Computed values

PrVO2S (P4/mmm) by GGA-PBE -> formation enthalpy -2.17 eV atom⁻¹
Cs2PdI6 (I4/mmm) by r²SCAN -> formation enthalpy -1.09 eV atom⁻¹
Fe2PtNi (C2/m) by GGA-PBE -> formation enthalpy -0.08 eV atom⁻¹
InGaS2 (R3m) by r2SCAN+D3(BJ) (remark: doubtful: it includes the strain energy of another functional's geometry) -> formation enthalpy -0.77 eV atom⁻¹
TaCl5 (P2_1/c) by DFT-LDA (remark: doubtful: it includes the strain energy of another functional's geometry) -> formation enthalpy -1.45 eV atom⁻¹; vs lab value: TaCl5 (monoclinic, C2/m): formation enthalpy = -859 kJ/mol, or -1.484 eV/atom (298 K)
SnSiC2 (P3m1), P3m1 chemical order, 12% hetero-pairs by PBE+D3 (remark: doubtful: it includes the strain energy of another functional's geometry) -> formation enthalpy 0.41 eV atom⁻¹
HgRuPBi (R3m) by DFT-LDA (remark: doubtful: it includes the strain energy of another functional's geometry) -> formation enthalpy 0.11 eV atom⁻¹
Ru2Nb3N5 (R-3m) by GGA-PBE -> formation enthalpy -0.33 eV atom⁻¹
defect chalcopyrite HgIn2Te4 (I-4) by LAK (remark: doubtful: it includes the strain energy of another functional's geometry) -> formation enthalpy -0.37 eV atom⁻¹
Co2InNi (Cmmm) by MACE-MPA-0 (machine-learned potential) -> formation enthalpy 0.26 eV atom⁻¹
ScNO4 (I4_1/amd) by DFT-LDA -> formation enthalpy -1.79 eV atom⁻¹
NbAg (R-3m) by GGA-PBE -> formation enthalpy 0.29 eV atom⁻¹